Calculated properties

Formula; Symmetry; Theory; Result
Rb4CaMn3F12; Im-3m; r2SCAN+U; "electron density of states mass 0.50 m_e; effective density of conduction states at 300 K 8.8e+18 per cm³; distance to the next conduction band of its spin 1.22 eV; hole mass 6.9 m_e; hole density of states mass 12 m_e; effective density of valence states at 300 K 1.1e+21 per cm³"
Hf5InS8; C2/m, No. 12; r2SCAN meta-GGA; "plasma frequency 2.22 eV; rms Fermi velocity 2.70 ×10⁵ m/s; resistivity times mean free path 29.9 ×10⁻¹⁶ Ω m²; lowest plasma frequency 1.32 eV; highest plasma frequency 3.21 eV; resistivity times mean free path along best axis 15.1 ×10⁻¹⁶ Ω m²"
CaCeF8Li2; I-4, No. 82; r2SCAN shifted to the HSE06 gap; "onset of direct absorption at 1 per μm 4.84 eV; theoretical onset above band gap 0.02 eV; onset of direct absorption at 10 per μm 4.89 eV; direct absorption at 589 nm 0.00 per μm; efficiency of an ideal solar cell 0.5 μm thick by direct absorption 0.0 %"
Cl8Co2KMn; R-3, No. 148; r2SCAN+U+rVV10; "nearest neighbours (Co–Cl) 2.20 Å; nearest neighbours (Mn–Cl) 2.45 Å; nearest neighbours (K–Cl) 3.55 Å"